Simulation summary

Crystal, Space group, Theory, Result
FeLi₅O₄, Pbca, r2SCAN+U, mean Bader basin volume (Li) 3.0 Å³; mean Bader basin volume (Fe) 10.0 Å³; mean Bader basin volume (O) 17.6 Å³
Cu₃BaAs₂, C2/m, DFT (r2SCAN), mean Bader basin volume (Ba) 26.7 Å³; mean Bader basin volume (Cu) 13.5 Å³; mean Bader basin volume (As) 24.7 Å³
CaSr₁₁Sb₉, Iba2, r2SCAN+rVV10, mean Bader basin volume (Sr) 21.7 Å³; mean Bader basin volume (Ca) 16.3 Å³; mean Bader basin volume (Sb) 52.8 Å³
Pu₂C₂Br, C2/c, DFT (r2SCAN), mean Bader basin volume (Pu) 20.8 Å³; mean Bader basin volume (C) 12.4 Å³; mean Bader basin volume (Br) 29.5 Å³
SnAu₂Ag₃, Fddd, DFT (r2SCAN), mean Bader basin volume (Ag) 16.8 Å³; mean Bader basin volume (Au) 20.4 Å³; mean Bader basin volume (Sn) 18.6 Å³
Sn₃NiCa₃, C2/m, DFT (r2SCAN), mean Bader basin volume (Ca) 15.4 Å³; mean Bader basin volume (Ni) 21.4 Å³; mean Bader basin volume (Sn) 38.6 Å³
AuCuSc₄C₂, P6̄m2, DFT (r2SCAN), mean Bader basin volume (Sc) 10.5 Å³; mean Bader basin volume (Cu) 24.4 Å³; mean Bader basin volume (Au) 27.9 Å³; mean Bader basin volume (C) 17.9 Å³
PdBaP₂, Cmcm, DFT (r2SCAN), mean Bader basin volume (Ba) 24.3 Å³; mean Bader basin volume (Pd) 18.3 Å³; mean Bader basin volume (P) 21.2 Å³